DFT results

Task: estimate the r²SCAN result for La3CoWO6S3 in P6_3/m.
Answer: closest W–O contact distance 1.93 Å, closest Co–S contact distance 2.29 Å and closest La–O contact distance 2.45 Å

Task: estimate the r²SCAN result for PdAl4Si in R-3m.
Answer: closest Pd–Al contact distance 2.46 Å and closest Al–Si contact distance 2.61 Å

Task: estimate the r²SCAN+rVV10 result for Zr2InBi2 in P4/mbm.
Answer: closest Zr–Bi contact distance 3.01 Å and closest Zr–In contact distance 3.04 Å

Q: What does r²SCAN give for MgAg12In3 in P4/mmm?
A: The distance between nearest silver atoms is 2.90 Å, the closest Mg–Ag contact distance is 2.90 Å and the closest Ag–In contact distance is 2.94 Å.

Task: estimate the r²SCAN result for V2PdPt3 in Cmmm.
Answer: closest V–Pt contact distance 2.70 Å and closest Pd–Pt contact distance 2.75 Å

Task: estimate the r²SCAN result for AgPtBr2F4 in C2/m.
Answer: closest Pt–F contact distance 1.95 Å, closest Ag–F contact distance 2.37 Å and closest Pt–Br contact distance 2.44 Å

Task: estimate the r²SCAN result for Na2SiN2 in Ibam.
Answer: closest Si–N contact distance 1.77 Å and closest Na–N contact distance 2.38 Å

Task: estimate the r²SCAN result for Sm2Ru5Ga9 in I4/mmm.
Answer: closest Ru–Ga contact distance 2.42 Å and closest Sm–Ga contact distance 3.00 Å

Q: What does r²SCAN+U give for CoPa2MoO8 in I-4?
A: The closest Mo–O contact distance is 1.98 Å, the closest Co–O contact distance is 2.06 Å and the closest Pa–O contact distance is 2.25 Å.

Q: What does r²SCAN+U give for Rb2LiCoO4 in Fddd?
A: The closest Co–O contact distance is 1.73 Å, the closest Li–O contact distance is 1.88 Å and the closest Rb–O contact distance is 2.94 Å.

Q: What does r²SCAN give for Ag2InAl in C2/m?
A: The closest Ag–Al contact distance is 2.73 Å and the closest Ag–In contact distance is 2.94 Å.

Q: What does r²SCAN give for CaPuIrO6 in P-31c?
A: The closest Ir–O contact distance is 1.97 Å, the closest Pu–O contact distance is 2.11 Å and the closest Ca–O contact distance is 2.36 Å.

Task: estimate the r²SCAN+rVV10 result for RbTl2UTe4 in P2/m.
Answer: closest U–Te contact distance 3.01 Å, closest Tl–Te contact distance 3.19 Å and closest Rb–Te contact distance 3.50 Å

Task: estimate the r²SCAN result for Th3Pt in Cmcm.
Answer: closest Th–Pt contact distance 2.94 Å

Q: What does r²SCAN give for LaAu5Ga2 in Immm?
A: The closest Au–Ga contact distance is 2.50 Å and the closest La–Au contact distance is 3.35 Å.

Q: What does r²SCAN give for BaHf15O31 in P1?
A: The closest Hf–O contact distance is 1.96 Å and the closest Ba–O contact distance is 2.46 Å.

Q: What does r²SCAN give for YSc2Ru in Immm?
A: The closest Sc–Ru contact distance is 2.67 Å and the closest Y–Ru contact distance is 3.06 Å.

Q: What does r²SCAN+rVV10 give for CuNpI6 in C2/m?
A: The closest Cu–I contact distance is 2.68 Å and the closest Np–I contact distance is 2.92 Å.

Q: What does r²SCAN give for CuNiSbSe3 in P2_12_12_1?
A: The closest Ni–Se contact distance is 2.33 Å, the closest Cu–Se contact distance is 2.38 Å and the closest Sb–Se contact distance is 2.64 Å.

Task: estimate the r²SCAN result for NbIrAl2 in P4/mmm.
Answer: closest Ir–Al contact distance 2.57 Å and closest Nb–Al contact distance 2.86 Å

Task: estimate the r²SCAN result for La3Au2Ga4 in C2/m.
Answer: distance between nearest gallium atoms 2.63 Å, closest Au–Ga contact distance 2.67 Å, closest La–Ga contact distance 3.09 Å and closest La–Au contact distance 3.16 Å

Q: What does r²SCAN give for Ca2Rh4AgSb3 in P-4m2?
A: The closest Rh–Sb contact distance is 2.52 Å, the closest Rh–Ag contact distance is 2.66 Å and the closest Ca–Rh contact distance is 3.24 Å.

Q: What does r²SCAN give for RhPdB in C2/m?
A: The distance between nearest boron atoms is 1.91 Å, the closest Pd–B contact distance is 2.12 Å and the closest Rh–B contact distance is 2.17 Å.

Task: estimate the r²SCAN result for BaPt3Au2 in P6/mmm.
Answer: closest Pt–Au contact distance 2.76 Å and closest Ba–Au contact distance 3.24 Å

Q: What does r²SCAN give for CaYZn2 in Fm-3m?
A: The closest Ca–Zn contact distance is 3.11 Å and the closest Y–Zn contact distance is 3.11 Å.

Task: estimate the r²SCAN+rVV10 result for SAt2O6 in C2/c.
Answer: closest S–O contact distance 1.48 Å and closest At–O contact distance 2.06 Å

Task: estimate the r²SCAN+rVV10 result for ScSnTe3 in P21/m.
Answer: closest Sc–Te contact distance 2.88 Å and closest Sn–Te contact distance 2.89 Å

Task: estimate the r²SCAN result for SrSnV2O8 in P-3m1.
Answer: closest V–O contact distance 1.63 Å, closest Sn–O contact distance 2.03 Å and closest Sr–O contact distance 2.64 Å

Task: estimate the r²SCAN+U result for orthorhombic Li3FeF6.
Answer: closest Li–F contact distance 1.86 Å and closest Fe–F contact distance 1.91 Å

Task: estimate the r²SCAN result for Y16Se16F15 in Pm.
Answer: closest Y–F contact distance 2.23 Å and closest Y–Se contact distance 2.81 Å

Task: estimate the r²SCAN result for CaMn6Ge6 in P6/mmm.
Answer: closest Mn–Ge contact distance 2.52 Å, distance between nearest germanium atoms 2.56 Å and closest Ca–Ge contact distance 2.80 Å

Q: What does r²SCAN give for NiPd2Pt in P4/mmm?
A: The closest Ni–Pd contact distance is 2.57 Å and the distance between nearest platinum atoms is 2.74 Å.